Calculated properties

Ga7AsSb6 (R3m, rhombohedral), fixed In7AsSb6 cell; r2SCAN meta-GGA; computed bandgap 0.00 eV